Simulation summary

Calculations on SnTi3 [Pm-3m, #221] (biaxial ε∥ = -0.8%, (001) plane) with WC (remark: doubtful) yield a mean Fermi velocity of 1.848 10⁵ m/s.

With PBEsol, we obtain for Pt3V [Pm-3m, #221] (pressure: 1.5 GPa) (remark: doubtful) a mean Fermi velocity of 2.515 10⁵ m/s.

With r2SCAN, we obtain for tantalum mononitride [P6_3/mmc, #194] (remark: doubtful) a mean Fermi velocity of 3.921 10⁵ m/s.

Calculations on anti-CdI2-type tantalum hemicarbide (biaxial ε∥ = +1.5%, (11-20) plane) with vdW-DF-C09 (remark: doubtful) yield a mean Fermi velocity of 3.861 10⁵ m/s.

With HSE06, we obtain for InCuSb [I4mm, #107] (remark: doubtful) a mean Fermi velocity of 11.91 10⁵ m/s.

Calculations on EuPtAl2 [R3m] with PBEsol yield a mean Fermi velocity of 1.957 10⁵ m/s, a spin polarisation near the Fermi level of 65.11 %, a shear modulus (Hill average) of 39.27 GPa, a Young's modulus (Hill average) of 99.78 GPa, a largest spin moment on one atom of 6.734 μB and an energy relative to the Cmcm structure of 107.1 meV/atom.

With r2SCAN, we obtain for CsCl-type AlIr (biaxial ε∥ = -0.75%, (111) plane) (remark: doubtful) a mean Fermi velocity of 4.707 10⁵ m/s.

Calculations on Hf2Sn [I4/mmm] (+1.5% biaxial strain in the (001) plane) with LDA yield a mean Fermi velocity of 3.310 10⁵ m/s.

Calculations on InAgSeTe [R3m, #160] (biaxial ε∥ = +1.2%, (0001) plane) with HSE06 (remark: doubtful) yield a mean Fermi velocity of 4.000 10⁵ m/s.

With r2SCAN, we obtain for GaMo2C [P-6m2, #187] ([1-100]–[11-20] shear strain: +1.5%) a mean Fermi velocity of 3.755 10⁵ m/s, an energy relative to the unstrained cell of 0.881 meV/atom and a shear stress of 1.241 GPa.

With r2SCAN, we obtain for L12 PtFe3 ([110] axis strained by +4.5%, remaining dimensions unchanged) a mean Fermi velocity of 3.084 10⁵ m/s, a spin polarisation near the Fermi level of -76.66 %, a largest spin moment on one atom of 3.115 μB and a uniaxial stress, positive in tension of 6.998 GPa. When unstrained PtFe3 (Cu3Au type, Pm-3m) is measured, the ordered moment is 2.7 μB (for Fe, 4.2 K, atomically ordered).

With PBEsol+SOC, we obtain for TaMo [Fd-3m] (on the lattice of WMo) (remark: doubtful) a mean Fermi velocity of 7.324 10⁵ m/s.

Calculations on CoNiMo2 [P4/mmm, #123] (in the Mo2RhCo lattice) with r2SCAN (remark: doubtful) yield a mean Fermi velocity of 3.941 10⁵ m/s.

With PBEsol, we obtain for Au2AgSb [P4/mmm] (remark: doubtful) a mean Fermi velocity of 7.403 10⁵ m/s.

With rev-vdW-DF2, we obtain for NbAu2 [P6/mmm] (-1.5% biaxial strain in the (11-20) plane) (remark: doubtful) a mean Fermi velocity of 5.658 10⁵ m/s.

Calculations on Al2CaSb [P4/mmm, #123] with rev-vdW-DF2 (remark: doubtful) yield a mean Fermi velocity of 6.907 10⁵ m/s.